Simulation summary

| crystal | space group | theory | HSE06+SOC band gap [eV] | E_inv (HSE06, negative for inverted bands) [eV] | topologically nontrivial band gap calculated with HSE06 [eV] |
|---|---|---|---|---|---|
| Bi2SnSe4 | R-3m, #166 | HSE06 with spin-orbit coupling | 0.07 | -0.07 | 0.07 |